Relaxed structures from a DFT study of these cases:
- an O vacancy with added H near the interface of amorphous HfO2 on amorphous Al2O3
- an O vacancy near the interface of amorphous HfO2 on amorphous Al2O3

They can include metastable forms and reference structures, such as a clean host or a free molecule. Learned potentials proposed many of the starting structures, and made any amorphous part.

A periodic cell (Al52HHf40O157, net moment 1 μB), relaxed in HSE06:
250
Lattice="11 0 0 0 11 0 0 0 23.3476" pbc="T T T"
Al 3.323 7.166 0.019
O 0.762 4.517 0.144
Hf 0.061 6.554 0.252
Hf 1.206 9.508 0.334
Hf 4.697 2.275 0.421
O 2.422 0.176 0.523
O 9.676 3.073 0.503
O 3.772 5.452 0.519
O 7.154 7.263 0.602
Hf 8.173 1.836 0.791
Hf 4.527 9.989 0.981
Hf 8.083 8.944 1.074
O 1.763 7.622 1.158
O 10.067 8.224 1.155
O 4.437 7.819 1.332
O 8.607 10.981 1.462
O 7.473 4.978 1.586
O 0.993 1.934 1.673
Hf 5.362 5.786 1.841
O 6.333 9.822 1.79
O 5.064 3.725 1.938
O 4.409 1.12 1.992
O 10.182 5.619 2.004
Hf 0.07 3.76 2.138
O 0.864 9.9 2.329
O 7.065 1.744 2.598
O 3.421 9.913 2.648
Hf 2.341 0.708 2.748
O 1.646 4.397 3.022
Hf 2.915 7.971 3.075
Hf 10.663 8.386 3.152
O 8.457 9.036 3.158
Hf 8.454 5.266 3.327
O 3.91 6.241 3.299
Hf 7.408 10.884 3.365
O 9.552 3.481 3.535
O 6.604 6.445 3.491
Hf 5.3 2.583 3.641
O 1.17 7.228 3.671
O 3.488 1.797 4.127
O 9.443 6.972 4.168
O 7.099 3.954 4.328
O 1.272 0.834 4.449
O 8.981 0.556 4.483
O 4.541 4.183 4.571
Hf 2.642 5.081 4.573
Hf 7.488 7.924 4.73
O 6.362 9.729 4.697
O 3.257 8.46 4.975
O 10.781 9.158 5.001
O 6.47 1.541 5.141
Hf 8.397 2.5 5.054
Hf 10.779 0.108 5.506
O 1.9 3.477 5.561
Hf 5.779 5.517 5.564
O 7.796 6.021 5.703
O 5.792 7.554 5.857
O 1.376 6.031 5.986
Hf 4.682 9.266 6.015
O 4.191 0.241 6.081
Hf 2.64 1.602 6.099
O 10.094 5.104 6.144
Hf 10.571 7.187 6.093
O 10.293 2.075 6.187
O 8.576 8.614 6.22
O 3.856 5.796 6.368
O 1.418 0.012 6.842
O 8.129 3.179 6.901
O 4.351 2.808 6.978
Hf 0.65 4.119 7.009
Hf 5.655 1.234 7.2
O 0.967 8.171 7.326
O 9.915 10.611 7.423
O 7.74 0.82 7.521
O 6.302 5.014 7.472
Hf 8.449 5.117 7.477
Hf 2.668 6.899 7.519
Hf 7.944 9.83 7.598
O 5.903 10.096 7.661
O 1.604 2.424 7.832
O 3.713 8.665 7.836
O 9.6 6.948 7.855
Hf 9.442 1.795 8.096
O 10.083 3.805 8.416
O 1.48 5.415 8.368
Hf 0.659 9.899 8.378
Hf 4.878 4.072 8.572
O 3.892 0.791 8.658
O 6.006 2.398 8.896
O 4.002 5.965 9.143
O 10.994 0.796 9.381
O 8.39 9.225 9.39
Hf 4.303 9.919 9.422
O 8.396 5.484 9.52
Hf 2.216 1.63 9.606
O 3.209 3.487 9.634
O 2.132 10.335 9.725
Hf 9.435 7.333 9.88
O 0.043 8.644 9.939
O 8.881 2.184 9.999
O 5.734 8.449 10.059
Hf 2.195 5.195 10.204
O 2.258 7.23 10.374
O 5.883 10.975 10.371
O 0.793 3.777 10.544
Hf 9.579 4.063 10.526
Hf 5.577 1.917 10.833
O 5.589 4.02 10.752
O 10.493 6.038 11.041
Hf 4.393 7.153 10.955
Hf 7.207 9.58 11.067
O 3.704 1.498 11.239
Hf 10.182 0.851 11.31
O 3.649 9.084 11.254
Hf 1.556 8.917 11.434
O 8.337 7.844 11.494
O 1.282 1.449 11.587
O 8.24 0.263 11.766
O 8.211 4.43 12.027
Al 6.484 4.764 12.034
O 10.172 2.724 12.121
O 6.07 6.491 12.051
O 10.967 10.123 12.128
Al 0.881 3.181 12.218
H 3.234 5.87 12.156
Al 2.736 1.216 12.726
O 6.442 2.084 12.664
Al 10.742 6.268 12.79
O 1.094 7.457 12.932
Al 7.439 7.312 12.973
O 6.817 9.086 13.008
O 0.698 4.792 13.087
O 2.112 10.474 13.239
Al 8.098 1.332 13.306
O 2.242 2.908 13.363
O 9.053 6.31 13.563
O 4.234 0.662 13.651
O 9.809 0.75 13.673
Al 2.691 6.689 13.701
O 6.547 4.593 13.836
Al 0.316 10.687 13.884
Al 8.336 4.543 13.954
O 3.497 8.248 14.083
Al 5.613 1.571 14.174
O 8.602 2.812 14.277
Al 3.567 10.059 14.289
O 7 0.488 14.507
O 4.34 5.897 14.479
Al 1.512 4.093 14.675
O 6.733 7.297 14.747
Al 6.822 9.725 14.663
O 0.841 1.214 14.897
Al 10.193 2.127 14.898
Al 4.884 7.557 15.041
Al 5.363 4.636 15.119
O 1.925 5.841 15.107
O 10.801 9.649 15.222
O 10.81 3.824 15.319
O 5.175 9.527 15.31
O 5.206 2.822 15.376
O 8.209 9.179 15.615
O 8.396 5.2 15.792
O 3.064 10.844 15.796
Al 8.191 7.297 15.881
Al 2.17 1.363 16.045
O 2.38 3.21 15.997
O 9.963 7.077 16.199
O 9.618 1.217 16.307
Al 9.312 10.416 16.345
Al 10.214 5.178 16.428
Al 0.034 8.455 16.503
O 4.328 7.359 16.702
Al 2.219 6.248 16.837
O 5.828 4.889 16.874
Al 4.348 10.326 17.007
Al 5.489 2.424 17.148
O 1.603 7.922 17.159
O 5.285 0.755 17.338
Al 7.616 4.664 17.327
O 7.23 2.857 17.36
O 0.681 5.502 17.368
O 7.36 7.167 17.487
Al 8.492 1.658 17.553
O 10.336 9.7 17.632
O 8.005 10.978 17.601
O 2.46 1.563 17.753
Al 2.518 3.397 17.791
Al 5.626 7.641 17.825
O 9.557 4.367 17.925
O 3.166 5.19 17.908
O 5.529 9.359 18.038
O 2.957 10.076 18.202
O 4.388 3.187 18.408
Al 4.883 5.001 18.443
Al 2.113 8.665 18.686
Al 6.884 10.253 18.703
O 1.15 3.554 18.959
Al 0.128 5.057 19.046
O 9.121 2.048 19.123
O 7.607 5.128 19.068
Al 2.685 0.515 19.246
O 5.317 6.591 19.177
Al 10.692 10.381 19.23
Al 8.017 6.965 19.265
O 9.74 6.853 19.506
O 7.669 8.86 19.499
O 0.858 0.632 19.561
Al 8.804 3.833 19.573
O 0.669 8.986 19.67
O 1.12 6.252 19.973
O 3.051 7.929 19.951
O 6.71 0.429 20.093
Al 1.003 2.308 20.197
O 2.755 2.001 20.279
O 5.353 4.445 20.268
Al 3.978 3.223 20.382
O 9.451 10.786 20.384
Al 8.266 1.282 20.523
O 10.246 4.224 20.543
Al 0.01 7.553 20.458
O 3.781 10.651 20.535
O 7.827 3.037 20.848
Al 2.695 6.318 20.785
Al 5.732 6.098 20.976
O 7.272 6.988 20.99
O 2.988 4.542 21.122
Al 3.986 8.896 21.138
Al 5.287 0.308 21.245
Al 7.259 8.724 21.204
O 5.066 2.251 21.417
O 5.673 9.379 21.516
Al 6.384 3.498 21.636
O 4.331 6.974 21.711
O 0.49 2.425 21.908
Al 9.551 10.638 22.127
O 0.074 8.081 22.167
O 8.488 1.02 22.299
Al 10.382 3.879 22.348
O 6.41 5.106 22.403
O 1.952 6.355 22.434
O 8.397 9.32 22.427
O 9.457 5.542 22.724
O 3.141 8.977 22.783
Al 2.516 4.573 22.895
O 0.088 10.954 22.872
O 5.176 0.386 23.022
O 2.833 2.81 23.229
Al 1.356 1.567 23.28
O 6.624 2.724 23.288
Al 7.792 5.729 23.33

A periodic cell (Al52HHf40O157, charge -1), relaxed in HSE06:
250
Lattice="11 0 0 0 11 0 0 0 23.3476" pbc="T T T"
Al 3.33 7.171 0.009
O 0.768 4.526 0.141
Hf 0.066 6.562 0.255
Hf 1.212 9.517 0.333
Hf 4.7 2.287 0.422
O 2.426 0.185 0.511
O 9.681 3.081 0.501
O 3.776 5.456 0.509
O 7.163 7.27 0.613
Hf 8.177 1.842 0.796
Hf 4.534 9.995 0.968
O 1.771 7.628 1.145
Hf 8.088 8.955 1.082
O 10.068 8.224 1.158
O 4.446 7.821 1.321
O 8.612 10.987 1.46
O 7.48 4.977 1.59
O 0.998 1.939 1.668
Hf 5.365 5.789 1.838
O 6.333 9.83 1.791
O 5.066 3.73 1.937
O 4.407 1.128 1.987
O 10.185 5.62 2.002
Hf 0.07 3.765 2.138
O 0.86 9.904 2.324
O 7.058 1.743 2.584
O 3.414 9.914 2.618
Hf 2.341 0.709 2.746
O 1.645 4.399 3.019
Hf 2.921 7.968 3.058
Hf 10.664 8.385 3.159
O 8.454 9.04 3.162
Hf 8.451 5.26 3.339
O 3.909 6.235 3.287
Hf 7.396 10.89 3.382
O 9.551 3.475 3.531
O 6.601 6.442 3.485
Hf 5.299 2.579 3.641
O 1.175 7.228 3.65
O 3.49 1.787 4.125
O 9.443 6.967 4.164
O 7.095 3.941 4.322
O 1.27 0.828 4.445
O 8.987 0.549 4.473
O 4.536 4.176 4.571
Hf 2.637 5.083 4.58
Hf 7.485 7.918 4.728
O 6.363 9.717 4.702
O 3.261 8.486 4.936
O 10.784 9.147 5.005
O 6.478 1.506 5.103
Hf 8.395 2.487 5.051
Hf 10.784 0.098 5.512
O 1.909 3.464 5.556
Hf 5.767 5.51 5.565
O 7.789 6.004 5.689
O 5.796 7.546 5.857
O 1.356 6.019 5.973
Hf 4.671 9.246 6.025
O 4.19 0.221 6.068
Hf 2.646 1.588 6.106
O 10.076 5.084 6.133
Hf 10.563 7.168 6.104
O 10.286 2.067 6.183
O 8.578 8.592 6.218
O 3.84 5.831 6.326
O 1.411 10.988 6.837
O 8.109 3.159 6.892
O 4.355 2.784 6.974
Hf 0.63 4.084 6.992
Hf 5.642 1.203 7.213
O 0.956 8.146 7.336
O 9.906 10.595 7.419
O 7.731 0.798 7.5
O 6.285 4.992 7.46
Hf 8.435 5.095 7.473
Hf 2.656 6.864 7.554
Hf 7.938 9.811 7.593
O 5.902 10.065 7.66
O 1.589 2.39 7.82
O 3.704 8.644 7.83
O 9.582 6.923 7.856
Hf 9.425 1.776 8.099
O 1.458 5.358 8.335
O 10.059 3.785 8.406
Hf 0.648 9.874 8.387
O 3.889 0.751 8.636
Hf 4.885 4.049 8.604
O 6.001 2.349 8.896
O 3.982 5.925 9.094
O 10.971 0.776 9.375
O 8.359 9.202 9.387
Hf 4.287 9.876 9.438
O 8.363 5.461 9.511
Hf 2.218 1.588 9.595
O 3.199 3.44 9.604
O 2.119 10.327 9.701
Hf 9.4 7.313 9.885
O 0.009 8.623 9.94
O 8.847 2.168 9.985
O 5.699 8.445 10.129
Hf 2.182 5.146 10.192
O 2.225 7.185 10.286
O 5.875 10.957 10.36
O 0.75 3.77 10.541
Hf 9.554 4.045 10.526
O 5.645 3.981 10.717
Hf 5.596 1.887 10.843
O 10.436 6.018 11.043
Hf 4.304 7.102 11.029
Hf 7.18 9.555 11.076
O 3.713 1.482 11.229
O 3.585 9.063 11.246
Hf 10.179 0.824 11.305
H 3.604 5.336 11.493
O 8.317 7.834 11.508
Hf 1.522 8.832 11.457
O 1.283 1.454 11.57
O 8.235 0.252 11.775
O 8.204 4.414 12.037
Al 6.475 4.749 12.036
O 10.147 2.691 12.11
O 6.064 6.467 12.06
O 10.983 10.135 12.127
Al 0.851 3.178 12.216
Al 2.734 1.225 12.719
O 6.455 2.083 12.675
Al 10.675 6.268 12.795
Al 7.402 7.303 12.988
O 0.912 7.528 12.951
O 6.794 9.085 13.023
O 0.613 4.778 13.09
Al 8.111 1.328 13.312
O 2.11 10.515 13.279
O 2.222 2.92 13.352
O 4.247 0.676 13.644
O 8.992 6.306 13.581
Al 2.737 6.76 13.599
O 9.813 0.747 13.693
O 6.537 4.57 13.845
Al 0.327 10.696 13.891
Al 8.323 4.538 13.963
Al 5.627 1.575 14.184
O 8.61 2.813 14.291
O 3.428 8.311 14.255
Al 3.555 10.098 14.33
O 7.01 0.488 14.52
O 4.371 5.917 14.552
Al 1.509 4.145 14.651
Al 6.825 9.72 14.68
O 6.719 7.328 14.778
O 0.841 1.233 14.917
Al 10.204 2.137 14.912
Al 5.372 4.637 15.144
O 1.935 5.886 15.054
Al 4.854 7.575 15.096
O 10.804 9.672 15.238
O 10.818 3.833 15.339
O 5.223 2.809 15.413
O 5.193 9.563 15.368
O 8.22 9.19 15.63
O 8.398 5.201 15.81
O 3.114 10.933 15.822
Al 8.19 7.308 15.886
Al 2.177 1.419 16.044
O 2.387 3.256 15.985
O 9.962 7.085 16.204
O 9.632 1.231 16.325
Al 10.23 5.192 16.428
Al 9.328 10.428 16.35
Al 0.04 8.46 16.499
Al 2.256 6.279 16.787
O 4.314 7.373 16.763
O 5.843 4.889 16.9
Al 4.372 10.355 17.025
Al 5.508 2.432 17.183
O 1.606 7.939 17.157
Al 7.626 4.682 17.348
O 0.712 5.52 17.349
O 5.324 0.763 17.442
O 7.251 2.871 17.393
O 7.364 7.18 17.502
Al 8.511 1.67 17.57
O 10.341 9.701 17.642
O 8.021 10.993 17.617
O 2.467 1.608 17.756
Al 2.518 3.442 17.779
O 9.588 4.398 17.945
O 3.176 5.213 17.898
Al 5.633 7.659 17.854
O 5.524 9.37 18.073
O 2.958 10.101 18.198
O 4.392 3.208 18.425
Al 4.884 5.02 18.449
Al 2.127 8.679 18.677
Al 6.873 10.291 18.705
O 1.165 3.579 18.964
Al 0.148 5.079 19.029
O 9.146 2.067 19.137
O 7.63 5.149 19.086
Al 2.691 0.541 19.237
O 5.329 6.598 19.197
Al 10.704 10.393 19.231
Al 8.027 6.992 19.274
O 0.862 0.655 19.55
O 9.748 6.894 19.515
O 7.663 8.887 19.503
Al 8.826 3.854 19.585
O 0.693 9.009 19.679
O 3.066 7.944 19.945
O 1.13 6.275 19.964
O 6.726 0.448 20.112
Al 1.009 2.327 20.194
O 2.758 2.012 20.291
O 5.369 4.454 20.279
Al 3.986 3.233 20.375
O 9.465 10.798 20.39
Al 8.284 1.298 20.532
Al 0.026 7.576 20.46
O 3.792 10.668 20.531
O 10.267 4.248 20.551
Al 2.706 6.332 20.775
O 7.846 3.056 20.859
Al 5.745 6.109 20.984
O 7.28 7.009 20.998
O 2.997 4.555 21.111
Al 3.993 8.915 21.133
Al 5.293 0.328 21.247
Al 7.262 8.746 21.206
O 5.073 2.264 21.416
O 5.675 9.394 21.529
Al 6.394 3.511 21.637
O 4.338 6.984 21.711
O 0.492 2.433 21.906
Al 9.557 10.645 22.133
O 0.084 8.096 22.172
O 8.499 1.03 22.304
Al 10.389 3.89 22.35
O 6.421 5.119 22.411
O 1.956 6.363 22.423
O 8.402 9.331 22.432
O 9.462 5.553 22.727
O 3.147 8.986 22.776
Al 2.519 4.582 22.885
O 0.094 10.963 22.874
O 5.184 0.402 23.023
O 2.837 2.821 23.222
Al 1.361 1.575 23.276
O 6.629 2.732 23.286
Al 7.801 5.737 23.342

A periodic cell (Al52Hf40O158), relaxed in r2SCAN:
250
Lattice="11 0 0 0 11 0 0 0 23.3476" pbc="T T T"
Al 3.319 7.151 0.037
O 0.748 4.507 0.158
Hf 0.044 6.544 0.277
Hf 1.181 9.484 0.32
Hf 4.693 2.268 0.441
O 2.41 0.149 0.544
O 9.662 3.077 0.508
O 3.767 5.441 0.54
O 7.068 7.228 0.652
Hf 8.158 1.834 0.777
Hf 8.009 8.93 1.027
Hf 4.468 9.986 1.011
O 9.984 8.201 1.149
O 1.708 7.606 1.235
O 4.396 7.824 1.367
O 8.581 10.974 1.453
O 7.471 4.968 1.606
O 0.965 1.927 1.671
O 6.296 9.831 1.759
Hf 5.356 5.819 1.866
O 4.388 1.106 2.021
O 5.056 3.735 1.97
O 10.176 5.61 2.03
Hf 0.035 3.745 2.147
O 0.808 9.922 2.318
O 7.026 1.752 2.589
O 3.379 9.901 2.731
Hf 2.314 0.723 2.755
O 1.643 4.395 3.011
Hf 10.561 8.48 3.128
O 8.41 9.048 3.142
Hf 2.827 7.974 3.164
Hf 8.445 5.283 3.348
O 3.843 6.262 3.328
Hf 7.377 10.893 3.336
O 6.569 6.439 3.516
O 9.542 3.484 3.563
Hf 5.3 2.597 3.658
O 1.035 7.312 3.813
O 3.431 1.896 4.108
O 9.403 7.014 4.17
O 1.233 0.853 4.44
O 7.094 3.972 4.355
O 8.942 0.575 4.47
O 4.569 4.227 4.59
Hf 2.661 4.975 4.554
O 6.242 9.727 4.578
Hf 7.46 7.956 4.737
O 10.676 9.208 5.015
Hf 8.393 2.521 5.096
O 3.211 8.371 5.109
O 6.467 1.578 5.203
Hf 10.719 0.154 5.514
O 1.814 3.489 5.595
Hf 5.837 5.536 5.605
O 7.829 6.037 5.705
O 5.727 7.544 5.85
O 4.176 0.297 6.042
O 1.545 6.054 6.001
Hf 10.773 7.196 5.965
Hf 4.686 9.345 5.978
Hf 2.608 1.631 6.083
O 10.227 2.054 6.23
O 10.224 5.159 6.162
O 8.365 8.796 6.227
O 3.953 5.564 6.68
O 1.418 0.07 6.816
O 4.304 2.85 6.88
O 8.156 3.277 6.923
Hf 0.764 4.262 7.171
Hf 5.644 1.321 7.257
O 1.036 8.244 7.275
O 9.916 10.635 7.438
Hf 8.525 5.191 7.503
Hf 2.75 7.007 7.501
O 6.382 5.122 7.554
O 5.907 10.17 7.608
O 7.73 0.94 7.705
O 9.65 7.061 7.742
Hf 7.952 9.938 7.697
O 1.647 2.491 7.872
O 3.737 8.784 7.855
Hf 9.46 1.918 8.18
Hf 4.707 4.239 8.322
O 10.16 3.898 8.443
Hf 0.691 9.998 8.352
O 1.532 5.626 8.513
O 3.934 0.886 8.608
O 5.909 2.653 8.853
O 3.839 6.337 9.285
O 10.918 0.858 9.402
O 8.469 9.211 9.447
Hf 4.368 10.047 9.403
Hf 2.3 1.766 9.65
O 8.515 5.554 9.567
O 3.302 3.664 9.667
Hf 9.557 7.371 9.748
O 2.137 10.5 9.702
O 0.225 8.645 9.879
O 8.922 2.405 10.131
O 5.795 8.519 10.088
O 6.029 0.058 10.271
O 0.895 3.703 10.491
Hf 2.192 5.292 10.489
Hf 9.756 4.236 10.687
Hf 5.718 2.115 10.861
O 10.725 6.14 10.864
Hf 4.421 7.322 11.03
O 3.621 9.221 11.148
Hf 7.266 9.667 11.064
O 3.824 1.568 11.223
O 5.872 4.002 11.219
Hf 10.195 0.996 11.352
O 2.259 7.182 11.393
Hf 1.494 9.099 11.458
O 1.383 1.445 11.571
O 8.592 7.743 11.591
O 8.298 0.298 11.74
O 3.827 5.445 11.779
O 10.909 10.218 12.076
Al 1.093 3.202 12.226
O 5.984 6.687 12.21
O 10.367 2.819 12.26
O 9.159 5.064 12.545
Al 5.394 5.026 12.571
Al 9.931 6.775 12.605
Al 2.824 1.169 12.691
O 6.453 1.839 12.759
O 1.377 4.948 12.793
O 0.467 7.647 13.032
O 6.824 9.195 12.976
Al 7.311 7.462 13.056
O 2.058 10.373 13.211
Al 1.944 6.662 13.339
Al 8.051 1.153 13.41
O 2.369 2.795 13.417
O 4.207 0.504 13.621
O 9.794 0.704 13.681
O 6.641 4.483 13.837
O 3.364 7.992 13.823
Al 0.27 10.648 13.897
Al 8.379 4.391 14.011
O 8.764 7.069 13.973
Al 5.604 1.333 14.222
O 8.585 2.685 14.278
O 4.499 5.419 14.305
Al 3.491 9.922 14.273
O 6.992 0.304 14.645
Al 1.733 4.131 14.613
O 0.851 1.186 14.847
Al 10.247 2.121 14.832
Al 4.629 7.16 14.821
O 6.435 7.471 14.79
Al 6.683 9.512 14.772
O 2.001 5.9 15.035
O 10.925 3.876 15.102
Al 5.533 4.338 15.211
O 10.757 9.637 15.246
O 4.97 9.534 15.277
O 5.286 2.57 15.491
O 8.503 5.095 15.713
Al 8.305 7.294 15.721
O 8.146 9.144 15.726
O 2.973 10.796 15.774
Al 2.156 1.35 16.016
O 2.436 3.199 15.987
O 9.691 1.236 16.302
O 10.03 7.022 16.277
Al 10.334 5.168 16.361
Al 9.277 10.409 16.366
O 4.176 7.102 16.533
Al 0.042 8.437 16.525
Al 2.366 6.26 16.794
O 5.877 4.848 16.882
Al 4.282 10.224 16.948
O 1.617 7.899 17.174
Al 5.584 2.244 17.28
Al 7.69 4.783 17.333
O 0.815 5.422 17.311
O 7.283 2.861 17.42
O 7.411 6.958 17.353
O 8.016 0.036 17.611
O 5.358 0.553 17.552
Al 8.586 1.691 17.559
Al 5.617 7.447 17.578
O 10.325 9.681 17.647
O 2.503 1.534 17.729
Al 2.543 3.374 17.779
O 5.501 9.159 17.809
O 9.62 4.416 17.908
O 3.215 5.116 17.949
O 2.955 10.036 18.204
O 4.456 3.09 18.434
Al 4.931 4.908 18.466
Al 6.698 10.308 18.523
Al 2.096 8.636 18.705
O 1.163 3.499 18.948
Al 0.187 5.009 18.986
O 9.2 2.053 19.149
O 7.637 5.127 19.106
O 5.355 6.555 19.072
Al 2.683 0.487 19.235
Al 7.972 7.012 19.215
Al 10.677 10.352 19.234
O 7.539 8.895 19.363
O 0.851 0.608 19.541
O 9.678 6.981 19.526
Al 8.818 3.835 19.583
O 0.682 8.986 19.71
O 3.051 7.887 19.949
O 1.084 6.237 19.97
O 6.674 0.405 20.077
Al 0.982 2.27 20.196
O 2.74 1.968 20.29
O 5.322 4.444 20.278
Al 3.955 3.197 20.404
O 9.431 10.752 20.388
Al 8.245 1.25 20.488
O 10.259 4.241 20.544
Al 10.982 7.555 20.474
O 3.76 10.624 20.537
O 7.802 3.009 20.818
Al 2.669 6.289 20.786
Al 5.741 6.116 20.939
O 7.243 7.05 20.956
O 2.954 4.514 21.143
Al 7.232 8.795 21.091
Al 3.976 8.867 21.141
Al 5.268 0.291 21.255
O 5.052 2.244 21.44
O 5.648 9.383 21.538
Al 6.377 3.496 21.627
O 4.329 6.956 21.711
O 0.475 2.41 21.911
Al 9.53 10.628 22.131
O 0.085 8.093 22.2
O 8.468 1.018 22.289
Al 10.38 3.879 22.34
O 6.433 5.112 22.367
O 8.355 9.312 22.397
O 1.943 6.354 22.455
O 9.442 5.549 22.74
O 3.109 8.95 22.796
Al 2.505 4.558 22.918
O 0.073 10.953 22.88
O 5.136 0.378 23.043
Al 1.34 1.543 23.279
O 6.613 2.742 23.296
O 2.822 2.791 23.256
Al 7.772 5.721 23.344
